First-principles data

| Compound | System | Functional | Remark | Result |
|---|---|---|---|---|
| interstitial oxygen near the interface between amorphous Al₂O₃ and the underlying amorphous In₃GaZn₂O₈ | 7.3 Å into the amorphous In3GaZn2O8 from interface 2, bonded to 1 In + 1 O + 1 Zn at charge +2, bonded to 2 In + 2 Zn at charge -2 | r2SCAN | one site in one model; the glass itself may hold the carrier; not converged with the cell's size; the same calculation in HSE06 missed its lab check | Fermi level above the amorphous In₃GaZn₂O₈ VBM at which charge states +2 and 0 have equal formation energy 0.12 eV |
| N replacing O near the interface of an amorphous HfO₂ layer on amorphous In₃GaZn₂O₈ | 2.6 Å into the amorphous In3GaZn2O8 from interface 1 | TASK | one site in one model; the glass itself may hold the carrier; includes a wider rearrangement of the stack; its depth differs with its charge; the same calculation in HSE06 missed its lab check | Fermi level above the amorphous In₃GaZn₂O₈ VBM at which charge states +5 and +4 have equal formation energy 0.75 eV; Fermi level above the amorphous In₃GaZn₂O₈ VBM at which charge states +4 and -1 have equal formation energy 0.78 eV |